## half-monolayer (2×1) phase of O in triply coordinated sites on Mo(110), surface Mo atom (bonded to 2 O and 10 Mo, and to O and C of the adsorbate; 1.1 Å below the adsorbate-free surface's top heavy atom) beside reacted tricarbonyl(1,3-cyclohexadiene)ruthenium (split into C8H8O2Ru (on Mo and O) and CO (on Mo)), θ = 0.89 nm⁻²
PBEsol ΔSCF on r2SCAN+rVV10 geometries results
remark: its lab check passed, but had no case like this; other products may be lower
Mo 3d5/2 core-level binding energy relative to E_F (calibrated against one experimental peak): 228.34 eV
ΔBE(Mo 3d5/2) vs. the substrate peak: 0.44 eV